{"formula": "orthorhombic Bi3SbO7", "sg": "Cmcm", "xc": "DD-RSH-CAM with spin-orbit coupling", "theoretical DD-RSH-CAM minimum direct gap minus fundamental gap [eV]": 0.04}
{"formula": "monoclinic In2Zn3Te6", "sg": "C2", "xc": "DD-RSH-CAM with spin-orbit coupling", "theoretical DD-RSH-CAM minimum direct gap minus fundamental gap [eV]": 0.00}
{"formula": "monoclinic BiAlB2O6", "sg": "C2", "xc": "DD-RSH-CAM with spin-orbit coupling", "theoretical DD-RSH-CAM minimum direct gap minus fundamental gap [eV]": 0.25}
{"formula": "orthorhombic AlCdSbTe", "sg": "Pmn2_1", "xc": "DD-RSH-CAM with spin-orbit coupling", "theoretical DD-RSH-CAM minimum direct gap minus fundamental gap [eV]": 0.00}